Computed values

Compound; Space group; Method; Remark; Maximum zone-center phonon frequency (no LO-TO splitting) [cm^-1]
ordered Zr1.5Hf0.5N; Amm2; PET-MAD-S 1.6 (machine-learned potential); without LO-TO splitting; 529